When an In atom (bonded to 5 O; to 4 O without the defect; 2.97 Å from the defect) at an O vacancy (charge +2; the missing O was bonded to 1 In and 1 Ga; nearest metals In at 2.4 Å, Ga at 2.5 Å, In at 3.0 Å, Ga at 3.3 Å and Zn at 3.3 Å) in InGaZnO4 in a low-density amorphous state at 4.75 g/cm³ is calculated with HSE06 on r2SCAN geometries (remark: such values missed their lab check, which had only other elements; a learned potential made the glass; includes a lasting rearrangement of the glass), the C_Q(¹¹⁵In) is -275 MHz.